DFT results

Q: What does DFT (PBEsol) give for CdI2-type nickel ditelluride?
A: The cell parameter a is 3.835 Å, the c-axis lattice parameter is 5.127 Å, the crystal density is 7.981 g/cm3, the average nearest-neighbor distance ⟨dNN⟩ is 2.564 Å and the Ni–neighbour distance averaged over the 6 closest atoms is 2.564 Å.
Measurements on it find a = 3.869, c = 5.308 Å (melonite, cadmium iodide type) and a density of 7.72 g/cm³ (directly measured).